First-principles data

Q: What does SevenNet-l3i5 (machine-learned potential) give for neutral antisite Al on the In sublattice (Al_In) (site 3 of 5) in Al3As4In5Sb4 (R3m) (64-atom cell, μ_i = μ_i(pure element))?
A: The ΔE_f is -0.33 eV.

Task: estimate the r²SCAN result for Mg3Zn2 (Immm).
Answer: cell length a 4.455 Å, lattice parameter b 5.494 Å, cell length c 7.795 Å, D_calc 3.545 g cm⁻³, average nearest-neighbor distance 2.655 Å and closest atom–atom distance 2.466 Å

Q: What does GGA-PBEsol give for neutral antisite Zr on the Co sublattice (Zr_Co) in Co4NbZr (F-43m) (24-atom supercell)?
A: The density of electronic states g(E) within roughly 0.4 eV on either side of the Fermi level is 1.286 states/eV per atom, the total spin magnetic moment of the cell is 0.000 μ_B and the maximum spin magnetic moment on a single atom is 0.000 μ_B.

Q: What does optB88-vdW give for Sb replacing W (Sb_W) in P2W (C2/m) (site fraction 1/12) (remark: doubtful: it includes the strain energy of another functional's geometry)?
A: The ΔE_sub is 4.31 eV.

Q: What does r2SCAN+D3(BJ) give for a sheet of Hf2Zr2S7Se (Cm) (2 layers)?
A: The energy of cleavage is 0.35 J/m2.

Task: estimate the r²SCAN result for a neutral vanadium monovacancy (v_V) in Au3Se4V (P-43m) (32-atom cell, μ_i = μ_i(pure element)).
Answer: ΔE_f 3.10 eV

Task: estimate the GGA-PBEsol result for a (11-20) surface slab of La2PdPt (slab thickness ca. 8 Å, Miller indices {110} in the underlying cubic lattice, Gd substitution at the outermost La positions).
Answer: E_vac − E_F 3.61 eV

Task: estimate the HSE result for a (110) surface slab of Ba2CaO6Te (thickness ≈ 12 Å).
Answer: computed E_gap 3.88 eV

Task: estimate the MS0 result for neutral antisite Sc on the Ga sublattice (Sc_Ga) (site 1 of 2) in GaInN3Sc (Cm) (36-atom supercell).
Answer: computed largest energy gap near the Fermi level 1.688 eV and computed occupied-unoccupied gap 1.688 eV

Q: What does r2SCAN+rVV10 give for Al3Co3Li3Nb2V (Cc)?
A: The formation energy is -0.13 eV/atom.

Task: estimate the r²SCAN result for the neutral Ta self-interstitial (Ta_i) in N8TaY3Zr3 (R-3m) (60-atom cell, μ_i = μ_i(pure element)) (remark: doubtful).
Answer: ΔE_f 0.25 eV

Task: estimate the r²SCAN result for a Bi2Ge2O7(1 1 0) slab (C2/m) (film thickness 5.7 Å).
Answer: specific surface energy 0.70 J/m2

Task: estimate the GGA-PBEsol result for an I3Np(0001) slab (P6_3/m) (film thickness 6.8 Å) (remark: not the ground state).
Answer: maximum spin magnetic moment on a single atom 4.019 μ_B

Q: What does GGA-PBEsol give for the neutral Pt self-interstitial (Pt_i) in GePdPt (P6_3mc) (36-atom cell, μ_i = μ_i(pure element))?
A: The ΔE_f is 2.23 eV.

Task: estimate the SG4 result for Ge9SiSn2 (P3m1).
Answer: computed occupied-unoccupied gap 0.000 eV

Task: estimate the r2SCAN+D4 result for a neutral As vacancy (site 2 of 2) in Ga4As3Sb (Pmm2) (32-atom cell).
Answer: computed occupied-unoccupied gap 0.000 eV

Task: estimate the r²SCAN result for antiperovskite Cu4N (Pm-3m).
Answer: cell length a 3.826 Å, D_calc 7.950 g cm⁻³, average nearest-neighbor distance 2.072 Å and mean nearest-neighbour (NN) distance of copper for a coordination number of 2 2.111 Å

Task: estimate the WC result for a GeK2MgS4(1 0 0) slab (I-42m) (film thickness 7.6 Å).
Answer: E_vac − E_VBM 6.24 eV

Task: estimate the r²SCAN result for Au2Ca2Cu (Immm).
Answer: cell length a 4.107 Å, lattice parameter b 6.271 Å, cell length c 8.635 Å, D_calc 8.029 g cm⁻³, average nearest-neighbor distance 2.805 Å and closest atom–atom distance 2.647 Å

Q: What does OFR2 give for Pt3SSe7Sn (P3m1)?
A: The density of electronic states g(E) within roughly 0.4 eV on either side of the Fermi level is 0.148 states/eV per atom.

Q: What does r2SCAN+D3(BJ) give for a sheet of In2Ga2Se5Te (Cm) (2 layers)?
A: The average nearest-neighbor distance is 2.475 Å, the thickness between the outermost atoms is 16.61 Å and the average interlayer spacing is 9.889 Å.

Q: What does r²SCAN give for LiSc2NbN4 (Fmm2)?
A: The cell length a is 6.215 Å, the lattice parameter b is 9.043 Å and the cell length c is 6.221 Å.

Q: What does HSE give for Sb replacing Ge (Sb_Ge) (site 4 of 7) in Ge5Sn (Pmm2) (site fraction 1/20) (remark: doubtful: it includes the strain energy of another functional's geometry)?
A: The ΔE_sub is 0.81 eV.

Task: estimate the GGA-PBEsol result for a neutral Y monovacancy (V_Y) (20-fold site) in B2Ir7Y3 (C2/m) (36-atom cell, μ_i = μ_i(pure element)).
Answer: ΔE_f 4.72 eV